Calculations on tetrakis(dimethylamido)hafnium adsorbed on a full inhibitor layer of (dimethylamino)trimethylsilane (bound by SiMe3(NMe2) + H* → SiC3H9* + C2H7N; 2.5 per nm²) on amorphous HfO2 with 6.7 OH per nm² (1.19 nm² cell) with optB88-vdW//r²SCAN+rVV10 (remark: not checked against measurements; one patch of a glass that a learned potential made) yield a molecular adsorption energy (negative if bound) of -1.22 eV.

With rev-vdW-DF2, we obtain for a 5-atom Ru cluster on bare wurtzite ZnO(10-10) (lowest form found, unreacted with the surface) (remark: the same calculation in r2SCAN+rVV10 missed its lab check) an energy per atom relative to the bulk metal of 2.44 eV and a binding energy per atom against free atoms (positive if bound) of 4.72 eV.

With ωB97M-V//r²SCAN+rVV10, we obtain for C2H6 adsorbed on bare bixbyite Y2O3(111) (coverage 0.52 per nm², intact) an adsorption energy (negative if bound) of -0.51 eV.

Calculations on the reaction Ru(EtCp)* + H2 → RuH* + EtCpH on amorphous Si3N4 with 4.3 NH2 and 4.3 NH per nm², carrying the product of N-H* + Ru(EtCp)2 → N-Ru(EtCp)* + EtCpH (1.16 nm² cell) with HSE06-D3(BJ)//r²SCAN+rVV10 (remark: not checked against measurements; its edge-sharing tetrahedra may be unusually reactive; one patch of a glass that a learned potential made; the precursor's own reaction is doubtful; the slab has a lower form) yield an activation barrier (from the adsorbed state) of 0.90 eV, a transition-state energy (relative to the separated reactants) of 0.76 eV, a reaction energy (from the separated reactants to the separated products) of 3.09 eV and a reaction energy (from the separated reactants to the separated products, with the surface annealed) of 2.44 eV.

With PBE0-D3(BJ)//ωB97X-D3(BJ), we obtain for the gas-phase protolysis Ir(C2H4)2Cp + N2H4 → Ir(NH2NH)(C2H4)2 + CpH (remark: the same calculation in ωB97M-V missed its lab check on activation energies; the saddle lies below the separated products) an activation enthalpy at 298 K (from separated reactants, singlet path) of 130.0 kJ/mol.

Calculations on AlHF* → AlF* + H* on Ir(111) with optB88-vdW//rev-vdW-DF2 (remark: this method puts whole depositions too far uphill; a bond is so stretched that an adsorbate may be little more than its pieces) yield a reaction energy (each species adsorbed separately) of 0.07 eV.

Calculations on a free-standing (111) film of 5 cation layers cut from polar orthorhombic (Pca21) ZrO2 (polar axis c, 1×2 cell, with 3 × (F⁻ added on the positive face and O replaced by F on the negative face) per 92 Å² cell) with r²SCAN on r²SCAN+rVV10 geometries (remark: not checked against measurements; includes the effect of the field from its faces' net charge) yield an excess energy per surface area (mean of both faces, relative to the crystal and free HF and H2O at 0 K) of 0.582 J/m², an energy relative to the bulk monoclinic (P21/c) phase and free HF and H2O at 0 K of 216.3 meV per cation and an energy change from the bare film (per pair of charges put on the faces, taking up HF and giving off H2O, negative if favorable) of -2.918 eV.

Calculations on the gas-phase dissociation TaF2(OH) → TaF2 + OH with PBE0-D3(BJ)//ωB97X-D3(BJ) (remark: not checked against measurements; a ground state's spin is unsure) yield a bond dissociation energy at 0 K of 5.32 eV.